| formula | system | method | remark | result |
|---|---|---|---|---|
| bare TiN(100) | reaction [C4H10O3P]* + Mo(cht)(CO)3 → [C4H10O3P]Mo(cht)(CO)2* + CO (Mo(cht)(CO)3 = tricarbonyl(cycloheptatriene)molybdenum) at a full inhibitor layer of butylphosphonic acid (bound by BuPO3H2 → PC4H10O3* + ½ H2; 5.6 per nm²), 1.78 nm² cell, gas at 10 Pa | transition-state theory on optB88-vdW//r2SCAN+rVV10 | not checked against measurements; a structure isn't fully relaxed; from a constrained structure, not a true saddle; the final products' energy is unknown; with estimated vibrations | base-10 logarithm of the per-site net rate in s⁻¹ at 150 °C, assuming no competing reactions -110.7; base-10 logarithm of the per-site net rate in s⁻¹ at 250 °C, assuming no competing reactions -90.2; base-10 logarithm of the per-site net rate in s⁻¹ at 350 °C, assuming no competing reactions -76.2 |
| 4-layer stack of BN in Ab Bc Cb Ac stacking | stacking sequence read from the bottom up, capital letters denote anions | LDA | not checked against measurements | valence-band maximum (VBM) vs. vacuum above the slab -6.136 eV; E$_C$ − E$_{vac}$,top -2.151 eV |